Simulation summary

orthorhombic SnPbGe<sub>2</sub> (space group Pmc2<sub>1</sub>, orthorhombic) (-0.8% biaxial strain in the (001) plane) was studied in DFT (r2SCAN), where its density of states within about 0.2 eV of the Fermi level equals 0.068 states/eV per atom, its energy relative to the unstrained cell equals 1.406 meV/atom and its mean in-plane stress, positive in tension equals -0.933 GPa.